First-principles data

We ran DFT (r2SCAN) on Ga2Cu4ZrSc (P-6m2) and found that its elastic shear modulus is 62.9 GPa, its E is 162 GPa, its lateral contraction ratio ν is 0.29, its crystallographic density Dx is 7.27 g/cm3, its bulk modulus under hydrostatic loading is 125 GPa and its universal elastic anisotropy (AU) is 0.10. We ran r2SCAN+rVV10 on Bi2Pd3Sr2 (C2/m) and found that its elastic shear modulus is 19.9 GPa, its E is 54.3 GPa, its lateral contraction ratio ν is 0.36, its crystallographic density Dx is 8.85 g/cm3, its bulk modulus under hydrostatic loading is 66.5 GPa and its universal elastic anisotropy (AU) is 0.78. When Al3CuPt4 (I4/mmm) is calculated with DFT (r2SCAN), the elastic shear modulus is 88.3 GPa, the E is 232 GPa, the lateral contraction ratio ν is 0.32, the crystallographic density Dx is 13.7 g/cm3, the bulk modulus under hydrostatic loading is 210 GPa and the universal elastic anisotropy (AU) is 0.39. When Pd3Nb2 (I4/mmm) is calculated with DFT (r2SCAN), the elastic shear modulus is 70.5 GPa, the E is 189 GPa, the lateral contraction ratio ν is 0.34, the crystallographic density Dx is 10.6 g/cm3, the bulk modulus under hydrostatic loading is 195 GPa and the universal elastic anisotropy (AU) is 1.7.